DFT results

r2SCAN+rVV10 gives the etch step F2(g) → F (on a further Si and a further Si) + F (on its neighbour Si), with the surface's Si-Si parted (the first reaction of F2 near the Si-Si dimer bond of (*Ge)(*Si)(*SiF)SiF; Ge in place of one of the site's Si neighbours) on silicon (100)-(2×1) with a single fluorine on each dimer atom (1.18 nm² slab cell) (remark: this method missed its lab check on barriers; another bond may react more easily; no saddle was found; the barrier from the intact adsorbed state is unknown) an activation barrier (from the start of the path) of 0.00 eV.

rev-vdW-DF2//r2SCAN+rVV10 gives the reaction O-H* + SiMe(OMe)3 → O-SiMe(OMe)2* + MeOH (first ligand exchange) on amorphous SiO2 with 4.1 OH per nm² (1.45 nm² cell) (remark: r2SCAN+rVV10 missed its lab check on barriers; one patch of a glass that a learned potential made) an activation barrier (from the adsorbed state) of 1.21 eV, a transition-state energy (relative to the separated reactants) of -0.02 eV, a reverse barrier (from the adsorbed products) of 1.12 eV and an overall barrier (largest rise from any state to a later one, desorption included) of 1.21 eV.